Simulation summary

formula; space group; theory; result
GaAl3As3Sb; Cm; r²SCAN; wavenumber of the lowest-lying optical phonon at the Brillouin zone centre (negative if imaginary) 61.40 cm⁻¹
MnSc2S2Se2; P1; HSE06; wavenumber of the lowest-lying optical phonon at the Brillouin zone centre (negative if imaginary) 70.77 cm⁻¹
Cd2HgSe3; No. 36; r²SCAN; "wavenumber of the lowest-lying optical phonon at the Brillouin zone centre (negative if imaginary) 24.15 cm⁻¹; average κL at room temperature 1.169 W/m-K; isotopically pure lattice thermal conductivity κ_pure at room temperature, averaged over x, y and z 1.174 W/m-K"
platinum digermanide (PtGe2); No. 225; BEEF-vdW; wavenumber of the lowest-lying optical phonon at the Brillouin zone centre (negative if imaginary) 148.6 cm⁻¹